Q: What does HSE06 give for Ag$_{6}$Te$_{2}$Se$_{6}$BrCl (R3m)?
A: The E$_{mix}$ (ref. Ag$_{3}$TeSe$_{3}$Br and Ag$_{3}$TeSe$_{3}$Cl, both R3m) is 0.036 meV per atom.